Task: estimate the DFT (PBEsol) result for randomly distributed substitutional Zr on Sc sites in ScAl3 (Pm-3m) (12.0 defects per 100 lattice sites, i.e. 48% of the Sc sublattice).
Answer: density of states at the Fermi level 0.31 states/(eV atom)

Task: estimate the r2SCAN on HSE06 geometries result for F on O's site next to N on O's site in HfSiO4 (I41/amd) (charge +1, spin 1/2, about Cs symmetry, nucleus: Hf with 6 O at 2.03 to 2.23 Å, 1 N at 2.28 Å and 1 F at 2.31 Å, 2.28 Å from the atom with the most spin) (remark: the isotropic part lacks core polarization).
Answer: ¹⁷⁷Hf Fermi contact hyperfine interaction -17.5 MHz and ¹⁷⁷Hf anisotropic hyperfine parameter b (A∥ = a + 2b) -0.78 MHz

Q: What does rev-vdW-DF2 give for the band of the wag of NH2 bonded to two Mo (one mode per cell) at the reacting site before the step NH2* → NH* + H* (earlier: NH2 is adsorbed alone) on uncovered (110) face of molybdenum (in-plane cell area of 1.1 nm²) (remark: not checked against measurements)?
A: The absolute IR intensity A per cell (E-field perpendicular to the surface) is 0.0 km/mol.

Task: estimate the G0W0@ωB97X-D3(BJ)//ωB97X-D3(BJ) result for gaseous GeCl3(OCH2CF3) (name: trichloro(2,2,2-trifluoroethoxy)germane).
Answer: electron binding energy of occupied level 13, numbered downward from the highest with degenerate levels taken together 15.8 eV, electron binding energy of occupied level 14, numbered downward from the highest with degenerate levels taken together 16.9 eV, electron binding energy of occupied level 15, numbered downward from the highest with degenerate levels taken together 17.0 eV, electron binding energy of occupied level 16, numbered downward from the highest with degenerate levels taken together 17.3 eV, electron binding energy of occupied level 17, numbered downward from the highest with degenerate levels taken together 18.7 eV and electron binding energy of occupied level 18, numbered downward from the highest with degenerate levels taken together 19.9 eV

Task: estimate the transition-state theory with Eckart tunneling on PW6B95-D3(BJ)//ωB97X-D3(BJ) (ωB97X-V for some structures) result for the gas-phase abstraction step Ni(TMEDA)Cl2 + OH → Ni(CH3N(CH2)CH2CH2N(CH3)CH3)Cl2 + H2O (tmeda: tetramethylethylenediamine) (remark: not checked against measurements; spin-contaminated).
Answer: log10 of the bimolecular rate constant in cm³/(molecule·s) at 100 °C (high-pressure limit) -15.3, log10 of the bimolecular rate constant in cm³/(molecule·s) at 200 °C (high-pressure limit) -15.2, log10 of the bimolecular rate constant in cm³/(molecule·s) at 300 °C (high-pressure limit) -15.0 and log10 of the bimolecular rate constant in cm³/(molecule·s) at 400 °C (high-pressure limit) -14.8

Task: estimate the DD-r2SCAN result for La on Zr's site next to P on Si's site in ZrSiO4 (I41/amd) (in its lowest form at each charge) (remark: not checked against measurements).
Answer: minimum eigenvalue of the elastic dipole tensor P(q = -2), electron chemical potential at the VBM (positive for a defect that expands the host) 29.1 eV, elastic dipole tensor, middle principal component, q = -2, EF at VBM, positive if the defect expands the lattice 32.9 eV and largest principal value of the elastic dipole tensor in charge state -2 with the Fermi level at the VBM (positive for lattice expansion) 42.7 eV

Task: estimate the rev-vdW-DF2 result for the band of the symmetric Si-Cl stretch of Cl bonded to Si (mixed with the skeletal bend at Si bonded to Cl, two O and Si; one mode per cell) at the reacting site after the step O-H* + O-Si(SiCl3)Cl2* → (O)2Si(SiCl3)Cl* + HCl (earlier: Si2Cl6 binds at O-H and loses Cl as HCl; SiCl3 = trichlorosilyl) on amorphous InGaZnO4 with 6.9 OH per nm² (1.2 nm² cell) (remark: not checked against measurements; one small patch, and a learned potential made the glass; the product may have lower forms; less sure, as it couples to atoms that were held).
Answer: absolute IR intensity A per cell (E-field perpendicular to the surface) 24 km/mol

Task: estimate the DD-PBE0 result for an interstitial N2 molecule in amorphous In-Zn oxide (In:Zn = 1:2) (remark: a learned potential made the glass; not checked against measurements; a lower hop is often missed; one hop doesn't show how mobile it is).
Answer: standard deviation σ over sites neighbouring voids of the smallest energy barrier for N2 to reach another site in one jump in the 0 charge state 0.74 eV

Task: estimate the G0W0@ωB97X-D3(BJ)//ωB97X-D3(BJ) result for gaseous RuMeF2 (name: difluoro(methyl)ruthenium) (remark: not checked against measurements).
Answer: electron binding energy of occupied level 1, numbered downward from the highest with degenerate levels taken together 9.8 eV, electron binding energy of occupied level 2, numbered downward from the highest with degenerate levels taken together 10.5 eV, electron binding energy of occupied level 3, numbered downward from the highest with degenerate levels taken together 10.8 eV, electron binding energy of occupied level 4, numbered downward from the highest with degenerate levels taken together 11.2 eV, electron binding energy of occupied level 5, numbered downward from the highest with degenerate levels taken together 11.7 eV and electron binding energy of occupied level 6, numbered downward from the highest with degenerate levels taken together 12.8 eV

Q: What does r2SCAN with half a core hole give for an O atom (of a hydroxyl; neighbours Ga at 1.94 Å (which has 4 O), Zn at 2.04 Å (4 O); H at 0.970 Å; 0.97 Å from the defect) at interstitial H (charge +1; as a hydroxyl; nearest metals Ga at 2.5 Å, Zn at 2.5 Å, In at 3.0 Å, Ga at 3.4 Å and In at 3.4 Å) in amorphous In-Ga-Zn oxide (In:Ga:Zn = 1:4:1) (1 eV broadening, energy scale calibrated to ZnO's measured peak) (remark: such values missed their lab check; a learned potential made the glass)?
A: The leading-edge position of the O K-edge XAS at σ_abs = 0.25 Mb is 534.08 eV, the E_centroid (O K-edge XAS, 528–548 eV) is 540.07 eV, the position of the 1st of 2 absorption peaks at the O K edge is 537.6 eV and the energy of the 2nd of 2 peaks in the O K-edge XANES is 539.9 eV.

Task: estimate the r2SCAN+rVV10 result for the reaction Si3H8(g) → Si3H7* + H* (dissociative adsorption) at two bonded surface atoms (bare Ge and bare Ge) on otherwise hydrogen-covered germanium (110) surface (A = 1.36 nm² per surface cell).
Answer: transition-state interatomic distance of the Si–Ge bond made in the reaction 2.88 angstrom, transition-state interatomic distance of the H–Ge bond made in the reaction 1.70 angstrom, TS bond length of the Si–H bond that is cleaved 1.73 angstrom and lower bound on the imaginary frequency of the transition state 252 cm^-1

Q: What does HSE06 on r2SCAN geometries give for amorphous Si3N4 with one added Ta atom (charge state +4, EF at midgap, averaged over the lowest-energy site of each cell) (remark: not checked against measurements; a learned potential made the glass; the guest binds to a flaw of the glass in some cells)?
A: The dissolution energy with respect to a free Ta atom is -3.19 eV.

Q: What does r2SCAN on HSE06 geometries give for a nearest-neighbor Ca(Y)–F(O) pair in cubic Y2O3 (Ia-3) (charge +1, spin 1/2, on the Y site with 6 O at a mean 2.28 Å, about C1 symmetry, nucleus: O with 4 Y at 2.22 to 2.38 Å, 2.97 Å from the atom with the most spin) (remark: in a test radical the isotropic part was over 25% off the all-electron value)?
A: The ¹⁷O hyperfine coupling (Axx + Ayy + Azz)/3 is -11.6 MHz and the anisotropic ¹⁷O hyperfine coupling constant b (A∥ = a + 2b) is -12.3 MHz.

Q: What does r2SCAN ΔSCF give for a Ga atom (with a share of the trapped electrons; neighbours O at 1.90, 2.00 and 2.06 Å; H at 1.79 Å; nearest metal In at 2.75 Å; 1.5 Å from the defect) at an O vacancy holding one H (charge -1; as H on metal; the missing O was bonded to 2 In and 1 Ga; nearest metals Ga at 1.5 Å, In at 2.0 Å, In at 2.6 Å, In at 3.2 Å and Ga at 3.2 Å) in amorphous In-Ga-O with In:Ga = 2:1 (remark: not checked against measurements; a learned potential made the glass; it may ionize in a larger cell; metals trap two of the electrons, and in HSE06 such forms are almost never as stable as charge +1; without the cell's charged background, about 0.2 eV higher per unit of positive charge)?
A: The Ga 2p binding energy relative to the average for gallium in the defect-free film is -0.66 eV.

Q: What does ωB97X-D3(BJ) give for the gas-phase protolysis TiHCpCl2 + H2 → TiH2CpCl + HCl?
A: The ΔS‡ (298 K, 1 bar, singlet path, vs. separated reactants) is -103.2 J/(mol K) and the ZPE contribution to ΔH‡ relative to the separated reactants on the singlet surface is 7.0 kJ/mol.

Task: estimate the harmonic transition-state theory on optB88-vdW//rev-vdW-DF2 result for the surface reaction Br2(ads) → 2 Br(ads) on Si-terminated WSi2(112) (tetragonal phase) (remark: the same calculation in rev-vdW-DF2 missed its lab check on barriers; no saddle, as the path falls straight to the products; a reactant or product has no intact minimum).
Answer: log10 of the backward rate constant in site⁻¹ s⁻¹ at 300 °C and unit coverages -11.6

Q: What does LC-ωPBE-D3(BJ)/SMD//B3LYP-D4 with no outer waters give for the reaction [VO(OH)3] + C4H6O6 ⇌ [VO(C4H4O6)(OH)(H2O)2] in aqueous solution (ligand, in any protonation state: L-tartrate) (remark: not checked against measurements, and ωB97M-V/SMD's mean absolute error on binding constants is 9.3 log units)?
A: The log10 equilibrium constant (25 °C) is -2.8.

Task: estimate the HSE06 on r2SCAN+rVV10 geometries result for Sr-doped m-Hf0.75Zr0.25O2 (P21/c), 6.25 cat% Sr, with 3.12% compensating O vacancies (unstressed, disorder represented by a single Hf23Zr7Sr2O62 quasirandom cell) (remark: not checked against measurements).
Answer: computed Eg (counting any defect levels) 5.27 eV

Task: estimate the r2SCAN meta-GGA result for an O atom (neighbours In at 2.11 Å (which has 6 O), In at 2.11 Å (6 O), In at 2.27 Å (6 O), In at 2.64 Å (6 O)) in amorphous In2O3 (defect-free, quenched sample 5) (remark: not checked against measurements; a learned potential made the glass).
Answer: ΔEB(O 1s, initial state) with respect to the pristine-film O average 0.01 eV

Task: estimate the BEEF-vdW on rev-vdW-DF2 geometries result for an ordered monolayer of the carboxylic acid C13H23F3O2 (R-COOH → RCOO* + ½ H2, R = 12,12,12-trifluorododecyl) on clean Al(111) single-crystal surface (Γ = 4.84 molecules nm⁻², 1/cell) (remark: not checked against measurements).
Answer: Φ_bare 4.32 eV

Task: estimate the r2SCAN+rVV10 result for a Si atom (in Cl2HSi; bonded to H and 2 Cl, and to O of the surface) of reacted SiHCl3 (split into Cl2HSi (on La and O) and Cl (on La)) on bare h-La2O3(0001) (coverage = 0.83/nm2) (remark: other products may be lower).
Answer: bonded Si–H distance 1.46 angstrom, smallest bonded Si–Cl distance 2.06 angstrom, Si-Cl bond length (max) 2.08 angstrom, adsorbate–surface Si–O bond length 1.60 angstrom and height relative to the topmost heavy atom of the surface before adsorption 2.2 angstrom

Q: What does RPBE molecular dynamics give for one impact of a neutral 15 eV Ar atom on monoclinic HfO2(-111) after chlorination, with terminal and bridging Cl densities of 2.3 and 6.9 per nm² (incident along the normal, aimed at a point 0.1 Å from the highest Hf atom, on a line that passes 0.10 Å from Hf at the top and 1.27 Å from O 1.5 Å below the top, slab at 0 K) (remark: not checked against measurements; one trajectory, not a mean)?
A: The number of lost slab bonds between the atoms that remain, after relaxing is 1 and the number of new bonds in the slab between the atoms that remain, after relaxing is 0.00.

Q: What does r2SCAN meta-GGA give for polar orthorhombic (Pca21) ZrO2 with Ga on 6.25% of the cation sites and compensating vacancies on 1.56% of the O sites (clamped to the polar phase's (111) plane at 0% biaxial strain, in its own lowest orientation, one quasi-random Zr30Ga2O63 cell) (remark: not checked against measurements)?
A: The energy above the polar Pca2_1 film is 0.0 meV per formula unit.

Task: estimate the transition-state theory with Eckart tunneling on PW6B95-D3(BJ)//ωB97X-D3(BJ) result for the protonolysis reaction MoI4 + CH3CH(CH3)OH → Mo(CH3CH(CH3)O)I3 + HI in the gas phase (remark: the same calculation in ωB97M-V missed its lab check on rates).
Answer: log10 of the bimolecular rate constant in cm³/(molecule·s) at 100 °C (high-pressure limit) -18.3, log10 of the bimolecular rate constant in cm³/(molecule·s) at 200 °C (high-pressure limit) -17.6, log10 of the bimolecular rate constant in cm³/(molecule·s) at 300 °C (high-pressure limit) -17.1 and log10 of the bimolecular rate constant in cm³/(molecule·s) at 400 °C (high-pressure limit) -16.7

Q: What does r2SCAN meta-GGA give for a Ga atom (bonded to 6 O at 1.93 to 2.04 Å) in amorphous In-Ga-O with In:Ga = 1:5 (pristine, quenched model 7) (remark: such values missed their lab check; a learned potential made the glass)?
A: The ⁷¹Ga C_Q is -4.0 MHz and the electric-field-gradient (EFG) asymmetry η is 0.76.

Q: What does ωB97M-V//r2SCAN+rVV10 give for the reaction Hf(OCH3)* + F* + CH3OH(g) → Hf(OCH3)2* + HF(g) at a top Hf atom (originally bonded to 6 F; already out on the surface, 6.3 Å from its lattice site) on fluorinated monoclinic HfO2(-111) surface at a F coverage of 18.3 nm⁻² (rebuilt surface, 1.31 nm² simulation cell) (remark: not checked against measurements; includes a rearrangement of the surface; the surface has many rebuilt forms, and lower ones may exist; the surface is metastable, as it has a lower form)?
A: The ΔE_rxn for the ligand-uptake step is 0.14 eV.

Task: estimate the r2SCAN with HSE06 band edges result for Pb on Ca's site in CaF2 (Fm-3m) (in the growth that favours it most, with chemical potentials relative to the elements of 0 eV for Pb and -5.04 eV for Ca) (remark: not checked against measurements).
Answer: formation energy (charge +2, Fermi level at VBM) -4.93 eV, formation energy (charge +1, Fermi level at VBM) -2.37 eV, formation energy (charge 0, Fermi level at VBM) 0.31 eV, formation energy (charge -1, Fermi level at VBM) 8.97 eV, formation energy (charge -2, Fermi level at VBM) 17.12 eV and defect formation enthalpy with the Fermi energy at midgap 0.31 eV

Task: estimate the RPBE ΔSCF on r2SCAN+rVV10 geometries result for a surface Rh atom (bonded to H and 9 Rh, and to Si of the adsorbate; 0.1 Å above the adsorbate-free surface's top heavy atom) beside reacted SiHCl3 (split into Cl2Si (on Rh), H (on Rh) and Cl (on Rh)) on bare Rh(111) (coverage 1.01 per nm²) (remark: its lab check passed, but had no case like this; other products may be lower).
Answer: binding energy of the Rh 3d5/2 photoemission line (zero at the Fermi level, calibrated using one measured line) 307.10 eV and Rh 3d5/2 relative binding energy (substrate line set to zero) -0.12 eV

Task: estimate the HSE06 at r2SCAN's lattice result for interstitial B in BN (F-43m) (charge +1, D2d symmetry, local vibrational mode: the 2nd highest of 2, degenerate).
Answer: mode frequency (harmonic) 1422 cm^-1

Q: What does r2SCAN+rVV10 give for NH2 adsorbed on GaN(10-10), with one NH2 on each top Ga and one H on each top N (molecularly adsorbed at 1.01 per nm²)?
A: The deformation energy of the substrate is 0.07 eV, the adsorbate contribution to the deformation energy is 0.00 eV, the interaction energy (E_int) of the distorted fragments, adsorbate and surface is -0.50 eV, the nonlocal dispersion contribution to the adsorption energy is -0.12 eV, the ΔE_ZPE on adsorption is 0.09 eV and the largest harmonic wavenumber of the adsorbed species is 3472 cm^-1.

Q: What does DFT (PBEsol) give for the band of the bend of NH bonded to Al and Hf (mixed with the bend of NH bonded to three Al; the higher in wavenumber of 2 such; one mode per cell) at the reacting site before the step N-H* + N-Hf(NH2)3* → (N)2Hf(NH2)2* + NH3 (earlier: HfCl4 binds at N-H and loses Cl as HCl, then NH3 replaces the grafted group's Cl with NH2, releasing HCl (three times)) on AlN(10-10) with NH2 and H coadsorbed one per site on all first-layer Al and N atoms respectively (in-plane cell area of 0.9 nm²) (remark: not checked against measurements; another conformer than in r2SCAN+rVV10)?
A: The absolute IR intensity A per cell (E-field perpendicular to the surface) is 41 km/mol.

Q: What does DFT (PBEsol) give for zb-AlN:Be,Ti with Be on 25% and Ti on 25% of cation sites (unstressed, disorder represented by a single Al24Be12Ti12N48 quasirandom cell) (remark: not checked against measurements)?
A: The energy difference from the wurtzite phase, E − E_wurtzite is 70.8 meV per formula unit.